Simulation summary

crystal & symmetry & system & method & remark & relative energy E_rel (reference: P2/m ordering) [meV atom⁻¹] \\
\hline
MgPbSn2Te4 & Imma & Imma site ordering, fraction of unlike pairs = 62% & DFT-LDA & doubtful: it includes the strain energy of another functional's geometry & 0.962 \\
Mg3Y2Lu2Co2 & Pm & - & HSE06 hybrid DFT & doubtful: it includes the strain energy of another functional's geometry & -3.527 \\
Cs2CaSnO4 & P1 & - & r2SCAN meta-GGA & - & -0.319 \\
LaY2ScP4 & Imma & Imma order with 62% unlike pairs & vdW-DF-cx & doubtful: it includes the strain energy of another functional's geometry & 10.94 \\
SrCaPb2Te4 & Cmmm & - & HSE06 hybrid DFT & - & -26.93 \\
SbTeSe4 & C2/c & - & optPBE-vdW & doubtful: it includes the strain energy of another functional's geometry & 0.566 \\
Cs2CdPbO4 & P-1 & - & PBEsol+D3(BJ) & doubtful: it includes the strain energy of another functional's geometry & -6.103 \\
PbSn2HgTe4 & Imma & Imma site ordering, fraction of unlike pairs = 62% & SOGGA & doubtful: it includes the strain energy of another functional's geometry & 2.426 \\
MgCdScN & P21/m & Pm order with 56% unlike pairs & HISS & doubtful: it includes the strain energy of another functional's geometry & 27.24 \\
TaNbC2 & P2/m & P4/mmm order & SCAN & doubtful: it includes the strain energy of another functional's geometry & 5.776 \\